compound; symmetry; functional; result
Ca2La2BeN4; I4/mmm; r2SCAN; net magnetic moment 0.0 μB/atom
SrBiTe; Pmn21; r2SCAN; "density 6.25 g/cm³; energy above competing phases 63 meV/atom; cohesive energy 3.41 eV/atom; states at Fermi level 0.00 per eV per atom"